DFT results

monolayer NbOCl$_{2}$ in the NbOI$_{2}$ structure, -2% in-plane biaxial strain, relaxed starting from a polar phase / r2SCAN+rVV10 (remark: not checked against measurements; it has no polar well) / Nb-O distance (Nb with 6 neighbors) 1.90 Å / shortest Nb-Cl distance (Nb with 6 neighbors) 2.44 Å / longest Nb-Cl distance (Nb with 6 neighbors) 2.52 Å
NbBr$_{5}$ + CH$_{3}$CH(CH$_{3}$)OH → Nb(CH$_{3}$CH(CH$_{3}$)O)Br$_{4}$ + HBr (protonolysis, gas phase) / ωB97X-D3(BJ) / Nb-O distance (new bond in the first product) 1.82 Å / Nb-O Mayer bond order (new bond in the first product) 1.18 / Hirshfeld charge on the Nb in the first product 0.68 e / H-Br distance (new bond in the second product) 1.42 Å / H-Br Mayer bond order (new bond in the second product) 0.99